Task: estimate the CHGNet 0.3.0 (machine-learned potential) result for As₂Ga₅N₃ (space group R3m, No. 160) (biaxially strained by +1% in the (101̄0) plane) (remark: without LO-TO splitting).
Answer: highest zone-center phonon frequency 514 cm-1

Task: estimate the PBEsol result for the strontium gold oxide Sr₂AuO₄ (space group I4/mmm, No. 139) (lattice fixed to that of Sr₂CuO₄) (remark: without LO-TO splitting).
Answer: highest zone-center phonon frequency 925 cm-1

Q: What does PBEsol give for the platinum aluminum germanide Pt₆AlGe (space group I4̄2m, No. 121) (remark: without LO-TO splitting)?
A: The highest zone-center phonon frequency is 309 cm-1.

Q: What does r²SCAN give for NaCrTiS4 (space group Cm) (at 2.5 GPa) (remark: without LO-TO splitting)?
A: The highest zone-center phonon frequency is 401 cm-1.

Q: What does PBEsol give for the rubidium gold chloride Rb₂AuCl (space group Fm3̄m, No. 225) (remark: without LO-TO splitting)?
A: The highest zone-center phonon frequency is 85 cm-1.

Task: estimate the PBEsol result for ordered GaP₀.₂₅As₀.₅Sb₀.₂₅ (space group Pmm2, No. 25) (remark: without LO-TO splitting).
Answer: highest zone-center phonon frequency 349 cm-1

Q: What does PBEsol give for NaSbSe₂ (space group R3̄m, No. 166) (+1.5% equibiaxial strain in (112̄0), other strain components zero) (remark: without LO-TO splitting)?
A: The highest zone-center phonon frequency is 185 cm-1.

Q: What does HSE06 give for the Ti-Ga-Pb compound Ti₄GaPb (space group P6̄m2, No. 187) (remark: without LO-TO splitting)?
A: The highest zone-center phonon frequency is 307 cm-1.

Q: What does r²SCAN give for the copper bismuth zirconium sulfide CuBiZrS₄ (space group Imma, No. 74) (remark: without LO-TO splitting)?
A: The highest zone-center phonon frequency is 337 cm-1.

Task: estimate the MACE-MPA-0 (machine-learned potential) result for ordered Ag₂Te₀.₅Se₀.₅ (space group P4mm, No. 99) (remark: without LO-TO splitting).
Answer: highest zone-center phonon frequency 215 cm-1

Task: estimate the vdW-DF3-opt2 result for B₂NP (space group P4̄m2, No. 115) (remark: without LO-TO splitting).
Answer: highest zone-center phonon frequency 902 cm-1

Task: estimate the PBEsol result for the Re-Ga compound Re₅Ga (space group Cmmm, No. 65) (biaxially strained by -3% in the (100) plane) (remark: without LO-TO splitting).
Answer: highest zone-center phonon frequency 239 cm-1

Q: What does r²SCAN give for the zinc silicide ZnSi (space group R3̄m, No. 166) (remark: without LO-TO splitting)?
A: The highest zone-center phonon frequency is 189 cm-1.

Q: What does PBEsol give for Cr3Co4Zn (space group R-3m) (remark: without LO-TO splitting)?
A: The highest zone-center phonon frequency is 277 cm-1.

Task: estimate the PBEsol result for ZrCu2Si2 (space group I4/mmm) (remark: without LO-TO splitting).
Answer: highest zone-center phonon frequency 532 cm-1

Task: estimate the PBEsol result for SrAu2Al3 (space group P6/mmm) (remark: without LO-TO splitting).
Answer: highest zone-center phonon frequency 353 cm-1

Q: What does HSE06 give for the Ru-Rh-Al compound RuRh₃Al₄ (space group Pmmm, No. 47) (remark: without LO-TO splitting)?
A: The highest zone-center phonon frequency is 363 cm-1.

Task: estimate the PET-OMat-S (machine-learned potential) result for the gold tin antimonide Au₂SnSb (space group R3̄m, No. 166) (biaxially strained by +1.5% in the (112̄0) plane) (remark: without LO-TO splitting).
Answer: highest zone-center phonon frequency 115 cm-1

Q: What does r²SCAN give for the calcium magnesium nitride Ca₂MgN₂ (space group C2/m, No. 12) (biaxially strained by -1% in the (001) plane) (remark: without LO-TO splitting)?
A: The highest zone-center phonon frequency is 574 cm-1.

Q: What does r²SCAN give for Au3Sn2In (space group P-6m2) (remark: without LO-TO splitting)?
A: The highest zone-center phonon frequency is 146 cm-1.

Task: estimate the PET-MAD-S 1.6 (machine-learned potential) result for AuFORa (space group P4/nmm, No. 129) (remark: doubtful: it relaxed to a cell whose proportions differ from the given one's by over 8%; without LO-TO splitting).
Answer: highest zone-center phonon frequency 288 cm-1

Q: What does r²SCAN give for SnGe2N4 (space group Imma) (+1% biaxial strain in the (010) plane) (remark: without LO-TO splitting)?
A: The highest zone-center phonon frequency is 779 cm-1.

Q: What does PET-OMat-S (machine-learned potential) give for ordered Hf₀.₅Ti₀.₅PdW (space group Imm2, No. 44) (uniaxial [010] strain of +2.25%) (remark: without LO-TO splitting)?
A: The highest zone-center phonon frequency is 273 cm-1.

Q: What does HSE06 give for ordered Cd₀.₂Zn₀.₈Se₀.₂Te₀.₈ (space group R3m, No. 160) (+2.4% equibiaxial strain in (101̄0), other strain components zero) (remark: without LO-TO splitting)?
A: The highest zone-center phonon frequency is 206 cm-1.

Task: estimate the PBEsol result for the Al-La-Y compound AlLa₂Y (space group P4/mmm, No. 123) (remark: without LO-TO splitting).
Answer: highest zone-center phonon frequency 184 cm-1

Q: What does PET-OMat-S (machine-learned potential) give for orthorhombic Cu₂GeSe₃ (space group Imm2, No. 44) (biaxially strained by -0.5% in the (010) plane) (remark: without LO-TO splitting)?
A: The highest zone-center phonon frequency is 252 cm-1.

Q: What does r²SCAN give for the cadmium zinc sulfide Cd₆ZnS₇ (space group R3m, No. 160) (remark: without LO-TO splitting)?
A: The highest zone-center phonon frequency is 325 cm-1.

Task: estimate the r²SCAN result for the rubidium magnesium cesium fluoride RbMgCsF₄ (space group I4mm, No. 107) (lattice fixed to that of RbMgTlF₄) (remark: without LO-TO splitting).
Answer: highest zone-center phonon frequency 459 cm-1

Task: estimate the EAM (force field) result for the Zr-Pt-Ag-Au compound Zr₈Pt₂AgAu (space group I4/mmm, No. 139) (biaxially strained by -2.4% in the (100) plane) (remark: without LO-TO splitting).
Answer: highest zone-center phonon frequency 201 cm-1

Task: estimate the r²SCAN result for AsBaO₆V (space group P312, No. 149) (remark: without LO-TO splitting).
Answer: highest zone-center phonon frequency 735 cm-1

Q: What does PBEsol give for CaPtPb2O6 (space group Cmmm) (+1.5% uniaxial strain along [100]) (remark: without LO-TO splitting)?
A: The highest zone-center phonon frequency is 596 cm-1.

Task: estimate the PBEsol result for Rb2CuAgZn2Se4 (space group C2/m) (-2.4% uniaxial strain along [100]) (remark: without LO-TO splitting).
Answer: highest zone-center phonon frequency 315 cm-1